Q: What does DFT-PBE give for the (10-12) facet of LaGa2 in P6/mmm?
A: The WF is 3.21 eV.